Relaxed structures from a DFT study of OH adsorbed on fluorinated bixbyite Y2O3(111), with 9.3 F per nm²

They can include metastable forms and reference structures, such as a clean host or a free molecule. Learned potentials proposed many of the starting structures, and made any amorphous part.

A slab (F18HO64Y48, net moment 1 μB), relaxed in r2SCAN+rVV10 with the first 40 atoms held:
131
Lattice="14.9658 0 0 -7.4829 12.9608 0 0 0 25" pbc="T T F"
O -0.028 6.558 5
O -1.793 9.699 5
O 1.81 9.658 5.001
O 3.585 6.307 5.317
O -3.818 6.697 5.316
O 0.222 12.912 5.317
O 9.199 3.11 5.449
O 7.665 6.412 5.45
O 10.955 0.029 5.457
O 5.573 3.434 5.451
O 2.027 3.454 5.459
O 9.457 9.473 5.458
Y 7.277 2.026 5.811
Y 9.565 5.29 5.811
Y 5.596 5.64 5.811
Y -0.003 8.639 5.75
Y -1.866 5.791 5.893
Y 3.393 8.45 5.894
Y -1.538 11.675 5.894
Y 11.103 2.109 6.04
Y 3.754 2.286 6.041
Y 1.62 5.535 6.039
Y 7.582 8.562 6.041
Y -3.504 8.785 6.039
Y 1.873 11.597 6.039
Y 0.318 2.337 6.259
Y -5.621 11.512 6.259
Y 5.294 12.068 6.259
O 1.976 0.774 6.368
O 13.301 1.325 6.368
O 7.161 10.857 6.368
O 5.379 0.816 6.641
O 11.563 4.25 6.64
O 5.496 7.889 6.642
O -0.355 4.382 6.806
O 3.86 10.463 6.805
O -3.515 11.072 6.805
O -1.696 7.598 7.076
O 1.743 7.694 7.076
O -0.058 10.624 7.076
O 7.54 2.274 7.967
O 5.681 5.317 7.954
O 9.239 5.405 7.969
O 11.053 1.892 8.19
O 3.584 2.443 8.193
O 7.797 8.623 8.206
O 1.977 5.148 8.302
O -4.037 8.645 8.321
O 2.045 12.113 8.311
O 0.319 2.215 8.408
O -5.745 11.556 8.41
O 5.405 12.136 8.415
Y 2.064 0.863 8.856
Y 13.178 1.355 8.873
Y 11.039 4.185 8.862
Y 5.822 7.451 8.868
Y 7.202 10.746 8.906
Y 5.59 1.325 8.976
Y 0.015 4.371 9.023
Y 3.695 10.79 9.022
Y 9.128 1.183 9.12
Y 3.932 4.469 9.114
Y -3.735 10.742 9.055
Y 7.489 4.325 9.168
Y 1.848 7.306 9.202
Y 9.364 7.31 9.166
Y -2.099 7.694 9.208
Y 0.228 10.911 9.211
O -3.509 12.885 9.591
F -0.002 0.018 9.704
O 7.269 0.032 9.741
O -1.961 3.471 9.668
O -0.191 6.549 9.658
O 1.917 9.536 9.693
O 5.451 9.519 9.658
O -1.736 9.842 9.681
O 11.287 6.23 9.833
O 3.885 6.658 9.781
O 5.676 3.311 9.887
O 9.338 3.309 9.944
O 7.442 6.412 9.951
O 12.894 1.005 11.129
O 1.947 1.246 11.095
O 7.565 10.716 11.194
O 0.194 4.283 11.277
O 3.554 4.277 11.342
O -3.901 10.705 11.339
O 3.742 11.018 11.302
O 9.443 0.949 11.359
O 9.397 7.7 11.415
O 5.577 1.156 11.507
O 1.815 7.463 11.49
F 5.626 7.529 11.459
O -1.916 7.631 11.471
O 0.101 10.834 11.496
F 11.205 4.255 11.641
O 7.468 4.274 11.678
Y 3.732 0.013 11.815
Y 0.012 0.112 11.928
Y -1.718 3.143 11.906
Y -0.066 6.465 11.938
Y 5.645 9.8 11.865
Y 7.414 0.016 11.981
Y 5.516 3.257 12.042
Y 3.645 6.412 12.001
Y -3.73 6.57 12.042
Y 1.907 9.695 11.959
Y -1.868 9.777 11.964
Y 9.284 3.149 12.099
Y 7.555 6.462 12.115
Y 11.227 0.01 12.269
Y 1.765 3.138 12.317
Y 9.309 9.77 12.437
O -0.083 2.053 12.886
F -1.837 5.304 12.926
F 3.807 8.69 12.885
F -5.655 12.154 12.922
F 0.004 8.648 13.031
F -1.956 11.865 12.966
F 5.729 11.891 13.009
F 11.269 2.151 13.129
F 5.469 5.468 13.053
F 9.441 5.46 13.078
F -3.649 8.622 13.138
O 7.185 8.553 13.145
F 7.633 1.994 13.175
F 3.65 2.133 13.163
F 1.854 5.351 13.2
F 1.992 11.828 13.225
H 7.528 8.844 14.008
F 9.029 9.796 14.479

A slab (F18HO64Y48, net moment 1 μB), relaxed in r2SCAN+rVV10 with the first 40 atoms held:
131
Lattice="14.9658 0 0 -7.4829 12.9608 0 0 0 25" pbc="T T F"
O -0.028 6.558 5
O -1.793 9.699 5
O 1.81 9.658 5.001
O 3.585 6.307 5.317
O -3.818 6.697 5.316
O 0.222 12.912 5.317
O 9.199 3.11 5.449
O 7.665 6.412 5.45
O 10.955 0.029 5.457
O 5.573 3.434 5.451
O 2.027 3.454 5.459
O 9.457 9.473 5.458
Y 7.277 2.026 5.811
Y 9.565 5.29 5.811
Y 5.596 5.64 5.811
Y -0.003 8.639 5.75
Y -1.866 5.791 5.893
Y 3.393 8.45 5.894
Y -1.538 11.675 5.894
Y 11.103 2.109 6.04
Y 3.754 2.286 6.041
Y 1.62 5.535 6.039
Y 7.582 8.562 6.041
Y -3.504 8.785 6.039
Y 1.873 11.597 6.039
Y 0.318 2.337 6.259
Y -5.621 11.512 6.259
Y 5.294 12.068 6.259
O 1.976 0.774 6.368
O 13.301 1.325 6.368
O 7.161 10.857 6.368
O 5.379 0.816 6.641
O 11.563 4.25 6.64
O 5.496 7.889 6.642
O -0.355 4.382 6.806
O 3.86 10.463 6.805
O -3.515 11.072 6.805
O -1.696 7.598 7.076
O 1.743 7.694 7.076
O -0.058 10.624 7.076
O 7.541 2.264 7.968
O 5.672 5.313 7.956
O 9.232 5.395 7.963
O 11.059 1.887 8.196
O 3.584 2.441 8.201
O 7.791 8.618 8.193
O 1.985 5.155 8.318
O -4.045 8.653 8.304
O 2.044 12.111 8.311
O 0.323 2.214 8.417
O -5.746 11.558 8.403
O 5.407 12.134 8.415
Y 5.817 7.45 8.847
Y 2.061 0.86 8.863
Y 13.179 1.35 8.905
Y 11.042 4.178 8.881
Y 7.199 10.738 8.873
Y 5.598 1.317 8.981
Y 0.012 4.372 9.036
Y -3.729 10.749 9.019
Y 3.691 10.812 9.045
Y 9.136 1.18 9.145
Y 3.939 4.464 9.133
Y 9.362 7.304 9.123
Y 7.492 4.314 9.164
Y 1.86 7.307 9.213
Y -2.101 7.704 9.2
Y 0.23 10.909 9.204
O -3.512 12.882 9.596
O 7.276 0.026 9.746
O -1.954 3.469 9.672
O -0.194 6.567 9.667
O 1.923 9.538 9.698
O 5.438 9.511 9.651
O -1.749 9.847 9.664
F -7.478 12.958 9.716
O 11.288 6.259 9.793
O 3.912 6.665 9.82
O 5.686 3.299 9.897
O 9.328 3.299 9.93
O 7.43 6.417 9.943
O 1.95 1.212 11.128
O 7.62 10.615 11.113
O 12.935 1.003 11.163
O 0.215 4.306 11.285
O -3.93 10.681 11.306
O 3.758 10.991 11.343
O 9.426 0.964 11.393
O 3.575 4.27 11.363
O 9.391 7.713 11.36
O 5.57 1.132 11.506
F 11.175 4.317 11.495
O 1.816 7.454 11.503
O -1.955 7.656 11.489
O 0.056 10.804 11.46
F 5.673 7.557 11.588
O 7.482 4.299 11.665
Y 3.737 0.017 11.815
Y 5.619 9.818 11.833
Y -0.003 0.145 11.945
Y -1.753 3.13 11.94
Y -0.075 6.471 11.937
Y -1.859 9.788 11.942
Y 3.646 6.405 12.03
Y -3.74 6.554 12.008
Y 1.901 9.708 11.968
Y -0.04 12.956 11.992
Y 9.316 3.126 12.105
Y 5.551 3.233 12.056
Y 7.565 6.425 12.089
Y 1.771 3.151 12.327
Y 9.302 9.751 12.254
Y 11.232 0.016 12.447
O -0.061 2.068 12.9
F -1.872 5.327 12.902
F 3.815 8.68 12.895
F 5.895 11.784 12.927
F -0.02 8.647 13.029
F -1.997 11.838 12.977
F -5.697 11.994 12.996
F 7.559 2.039 13.141
F 5.499 5.465 13.072
F 9.447 5.516 13.082
F 7.435 8.665 13.121
F 1.811 11.776 13.116
F 3.653 2.106 13.169
O 11.296 2.414 13.155
F 1.877 5.346 13.227
F -3.816 8.652 13.206
H 11.388 1.999 14.03
F 11.444 0.184 14.488

A slab (F18HO64Y48, net moment 1 μB), relaxed in r2SCAN+rVV10 with the first 40 atoms held:
131
Lattice="14.9658 0 0 -7.4829 12.9608 0 0 0 25" pbc="T T F"
O -0.028 6.558 5
O -1.793 9.699 5
O 1.81 9.658 5.001
O 3.585 6.307 5.317
O -3.818 6.697 5.316
O 0.222 12.912 5.317
O 9.199 3.11 5.449
O 7.665 6.412 5.45
O 10.955 0.029 5.457
O 5.573 3.434 5.451
O 2.027 3.454 5.459
O 9.457 9.473 5.458
Y 7.277 2.026 5.811
Y 9.565 5.29 5.811
Y 5.596 5.64 5.811
Y -0.003 8.639 5.75
Y -1.866 5.791 5.893
Y 3.393 8.45 5.894
Y -1.538 11.675 5.894
Y 11.103 2.109 6.04
Y 3.754 2.286 6.041
Y 1.62 5.535 6.039
Y 7.582 8.562 6.041
Y -3.504 8.785 6.039
Y 1.873 11.597 6.039
Y 0.318 2.337 6.259
Y -5.621 11.512 6.259
Y 5.294 12.068 6.259
O 1.976 0.774 6.368
O 13.301 1.325 6.368
O 7.161 10.857 6.368
O 5.379 0.816 6.641
O 11.563 4.25 6.64
O 5.496 7.889 6.642
O -0.355 4.382 6.806
O 3.86 10.463 6.805
O -3.515 11.072 6.805
O -1.696 7.598 7.076
O 1.743 7.694 7.076
O -0.058 10.624 7.076
O 7.541 2.272 7.968
O 5.681 5.315 7.953
O 9.239 5.407 7.971
O 11.052 1.891 8.191
O 3.586 2.444 8.192
O 7.797 8.621 8.206
O 1.98 5.15 8.304
O -4.039 8.644 8.323
O 2.042 12.114 8.31
O 0.319 2.218 8.406
O -5.745 11.554 8.409
O 5.405 12.135 8.413
Y 2.065 0.865 8.855
Y 13.178 1.354 8.871
Y 11.04 4.185 8.863
Y 5.82 7.452 8.859
Y 7.204 10.746 8.906
Y 5.588 1.323 8.977
Y 0.016 4.371 9.024
Y 3.693 10.794 9.017
Y 9.129 1.181 9.127
Y 3.934 4.468 9.117
Y -3.74 10.739 9.061
Y 7.489 4.322 9.162
Y 1.852 7.307 9.203
Y 9.365 7.312 9.172
Y -2.098 7.694 9.21
Y 0.226 10.91 9.213
O -3.51 12.881 9.588
F 0 0.021 9.694
O 7.267 0.03 9.74
O -1.96 3.468 9.67
O -0.187 6.551 9.658
O 1.919 9.538 9.697
O 5.446 9.514 9.653
O -1.738 9.842 9.684
O 11.288 6.23 9.833
O 3.891 6.659 9.787
O 5.677 3.31 9.887
O 9.339 3.308 9.942
O 7.434 6.413 9.951
O 12.893 0.992 11.127
O 1.955 1.262 11.084
O 7.549 10.726 11.19
O 0.196 4.286 11.276
O 3.559 4.279 11.347
O -3.906 10.702 11.346
O 3.759 11.03 11.288
O 9.432 0.951 11.371
O 9.392 7.681 11.431
O 5.573 1.156 11.501
O 1.82 7.465 11.494
F 5.615 7.524 11.507
O -1.913 7.629 11.471
O 0.1 10.835 11.497
F 11.206 4.252 11.637
O 7.47 4.277 11.665
Y 3.726 0.013 11.814
Y 5.633 9.815 11.848
Y -0.003 0.11 11.922
Y -1.716 3.142 11.907
Y -0.064 6.466 11.938
Y 7.406 0.018 11.979
Y 5.519 3.253 12.044
Y 3.643 6.407 12.008
Y -3.728 6.566 12.046
Y 1.907 9.699 11.962
Y -1.873 9.776 11.968
Y 9.285 3.144 12.098
Y 7.561 6.444 12.098
Y 11.237 0.005 12.287
Y 1.765 3.135 12.316
Y 9.307 9.777 12.48
O -0.084 2.057 12.886
F -1.834 5.3 12.927
F 3.812 8.708 12.899
F -5.664 12.181 12.905
F 0.008 8.649 13.031
F 7.265 8.593 12.991
F -1.957 11.867 12.965
F 11.271 2.156 13.13
F 9.438 5.444 13.08
F 5.481 5.466 13.065
F -3.644 8.609 13.137
F 7.611 2.009 13.169
F 3.654 2.135 13.165
F 1.854 5.352 13.203
F 2.005 11.804 13.229
O 5.727 11.884 13.161
H 5.96 11.77 14.088
F 9.15 9.933 14.486
